Calculations on rhombohedral Bi (10-11) in R-3m (7.5 Å thick film) with DFT (PBE) yield a mean distance to the nearest neighbour of 3.127 Å, a distance between the film's outermost nuclei of 5.530 Å and a shortest distance between two atoms of 3.127 Å.